* Ca2AuAs [Fm-3m]: r2SCAN density 6.20 g/cm³, cohesive energy 3.71 eV/atom
* Pb3CdCl8 [R-3m]: vdW-DF3-opt2 density 4.87 g/cm³, energy above competing phases 84 meV/atom
* Ti2TcMn [Fm-3m]: PBEsol density 7.57 g/cm³, states at Fermi level 0.79 per eV per atom
* Fe2WO6 [I4/mmm]: PBE density 2.41 g/cm³, energy above competing phases 30 meV/atom, cohesive energy 5.75 eV/atom
* Fe2NiSi [F-43m]: r2SCAN density 7.41 g/cm³, energy above competing phases 13 meV/atom, cohesive energy 4.97 eV/atom, states at Fermi level 0.43 per eV per atom
* Li3MgTaO5 [P-1]: r2SCAN density 5.50 g/cm³, cohesive energy 5.62 eV/atom
* tetragonal thallium indium selenide: r2SCAN+rVV10 density 7.11 g/cm³, energy above competing phases -41 meV/atom, cohesive energy 3.27 eV/atom; vs measured: density 7.18 g/cm³ (tetragonal, single crystal, 293 K)
* BaNbO2N [Pmc21]: r2SCAN density 6.35 g/cm³, energy above competing phases -49 meV/atom, cohesive energy 6.33 eV/atom
* ThV2O7 [I4/mmm]: r2SCAN density 6.07 g/cm³, energy above competing phases 117 meV/atom, cohesive energy 6.44 eV/atom; vs measured: ThV2O7 (β, Pnnm): density 5.15 g/cm³
* molybdenum(IV) fluoride [Fddd], spin polarisation off: r2SCAN+rVV10 density 5.02 g/cm³, cohesive energy 4.35 eV/atom, states at Fermi level 0.599 per eV per atom; vs measured: MoF4 (phase not stated): cohesive energy 4.4 eV per atom (heats of formation)
* LaMn3Cr4O12 [C2/c]: r2SCAN+U density 5.24 g/cm³, energy above competing phases 172 meV/atom
* Pb2BiO2I3 [P4mm]: r2SCAN+rVV10 density 7.79 g/cm³, energy above competing phases 92 meV/atom, cohesive energy 3.33 eV/atom